Crystal & Case & Method & Remark & Core-level Hf 4f7/2 binding energy (from the vacuum level of the adsorbate-free surface, calibrated to one measured line) [eV] \\
\hline
amorphous HfO$_{2}$ surface at a coverage of 6.7 F atoms per nm² & surface Hf atom (bonded to 5 O and F, and to N of the adsorbate; 3.3 Å below the adsorbate-free surface's top heavy atom) beside intact adsorbed Hf(NMe2)4, coverage = 0.84/nm2 & PBEsol ΔSCF on r2SCAN+rVV10 geometries & its lab check passed, but had no case like this; one small patch, and a learned potential made the glass; the surface is metastable, as it has a lower form; its calibration, in a metal, may not carry over; less sure for a transition metal in a compound & 21.91 \\
hydroxyl-free, siloxane-reconstructed α-quartz SiO$_{2}$(0001) surface & Hf atom (in C9H24HfN3; bonded to 3 N, and to O of the surface) of the adsorbed product of the step Hf(NEtMe)4 → Hf(NEtMe)3* + NEtMe*, coverage = 0.70/nm2 & HSE06 ΔSCF on r2SCAN+rVV10 geometries & its lab check passed, but had no case like this; its calibration, in a metal, may not carry over; the product may have lower forms; less sure for a transition metal in a compound & 20.68 \\